First-principles data

With B2GP-PLYP-D3(BJ)//ωB97X-D3(BJ), we obtain for the gas-phase dissociative ionization e⁻ + CF3SF5 → SF5CF2 + F⁺ + 2 e⁻ (parent molecule: trifluoromethylsulfur pentafluoride) (remark: not checked against measurements) a thermochemical reaction threshold ΔE(0 K) of 22.49 eV.
Calculations on the gas-phase dissociative electron attachment e⁻ + Te(OMe)2 → Te(OMe)⁻ + OCH3 with PBE0-D3(BJ)//ωB97X-D3(BJ) (remark: not checked against measurements) yield a thermochemical reaction threshold ΔE(0 K) of 0.36 eV.
Calculations on dissociative electron attachment to gas-phase RuOBr2 yielding RuOBr⁻ + Br with B2GP-PLYP-D3(BJ)//ωB97X-D3(BJ) (remark: not checked against measurements; a ground state's spin is unsure) yield a thermochemical reaction threshold ΔE(0 K) of 0.89 eV.
With B2GP-PLYP-D3(BJ)//ωB97X-D3(BJ), we obtain for the gas-phase dissociative electron attachment e⁻ + AlCpH → AlH + Cp⁻ (remark: not checked against measurements) a thermochemical reaction threshold ΔE(0 K) of 0.32 eV.
Calculations on the gas-phase dissociative electron attachment e⁻ + SeMe(vinyl) → SeMe + C2H3⁻ with CCSD(T)//ωB97X-D3(BJ) (remark: not checked against measurements) yield a thermochemical reaction threshold ΔE(0 K) of 2.45 eV.
Calculations on the gas-phase dissociative ionization e⁻ + CoEt(CO)3 → Co(CO)3⁺ + C2H5 + 2 e⁻ with B2GP-PLYP-D3(BJ)//ωB97X-D3(BJ) (remark: not checked against measurements; the double hybrid and the other functionals disagree) yield a thermochemical reaction threshold ΔE(0 K) of 10.48 eV.
With PBE0-D3(BJ)//ωB97X-D3(BJ), we obtain for the CF3⁺ + PH + 2e⁻ fragmentation channel of gas-phase PH(CF3) under electron impact (remark: not checked against measurements) a thermochemical reaction threshold ΔE(0 K) of 11.83 eV.
Calculations on F⁻ production by DEA to gas-phase BF3 with BF2 as the neutral fragment with r²SCAN-D4//ωB97X-D3(BJ) (remark: not checked against measurements) yield a thermochemical reaction threshold ΔE(0 K) of 3.84 eV.
With ωB97M-V//ωB97X-D3(BJ), we obtain for the gas-phase dissociative ionization e⁻ + SbBr3 → SbBr2⁺ + Br + 2 e⁻ (remark: not checked against measurements) a thermochemical reaction threshold ΔE(0 K) of 10.78 eV.
With B2GP-PLYP-D3(BJ)//ωB97X-D3(BJ), we obtain for the gas-phase dissociative ionization e⁻ + GeMe(CF3) → Ge(CF3)⁺ (rearranged) + CH3 + 2 e⁻ (remark: not checked against measurements) a thermochemical reaction threshold ΔE(0 K) of 10.01 eV.
Calculations on dissociative electron attachment to gas-phase ZnI2 yielding ZnI⁻ + I with ωB97M-V//ωB97X-D3(BJ) (remark: not checked against measurements) yield a thermochemical reaction threshold ΔE(0 K) of 0.79 eV.
Calculations on the gas-phase ion-pair formation e⁻ + Al(iBu) → Al⁺ + iBu⁻ + e⁻ with r²SCAN-D4//ωB97X-D3(BJ) (remark: not checked against measurements) yield a thermochemical reaction threshold ΔE(0 K) of 8.79 eV.
With PBE0-D3(BJ)//ωB97X-D3(BJ), we obtain for the gas-phase dissociative ionization e⁻ + ZrMe(OMe) → Zr(OMe)⁺ + CH3 + 2 e⁻ (remark: not checked against measurements; a ground state's spin is unsure) a thermochemical reaction threshold ΔE(0 K) of 8.75 eV.
Calculations on the gas-phase dissociative ionization e⁻ + HfCl(OMe) → HfCl⁺ + OCH3 + 2 e⁻ with r²SCAN-D4//ωB97X-D3(BJ) (remark: not checked against measurements; the spin-orbit correction may lower a closed shell slightly too much) yield a thermochemical reaction threshold ΔE(0 K) of 12.11 eV.
With PBE0-D3(BJ)//ωB97X-D3(BJ), we obtain for dissociative electron attachment to gas-phase GeH(CF3) yielding Ge(CF3)⁻ + H (remark: not checked against measurements) a thermochemical reaction threshold ΔE(0 K) of 1.03 eV.
Calculations on the PH3⁺ + Pt(CO)3 + 2e⁻ fragmentation channel of gas-phase Pt(CO)3(PH3) under electron impact with B2GP-PLYP-D3(BJ)//ωB97X-D3(BJ) (remark: not checked against measurements) yield a thermochemical reaction threshold ΔE(0 K) of 10.51 eV.